Compound & Theory & Remark & Insulator mass density ρ [g/cc] & Insulator's high-frequency relative permittivity ε∞ \\
\hline
amorphous La0.8Ti0.2O1.6 deposited on InGaAs2 & r²SCAN & a learned potential made the glass; this method failed its lab check & 5.736 & 4.230 \\